Simulation summary

| Compound | Space group | Case | Theory | γ_surf [J/m^2] |
|---|---|---|---|---|
| hexagonal cadmium telluride(11-20) surface | P63mc | 9.2 Å thick layer | PBEsol+D3 | 0.4 |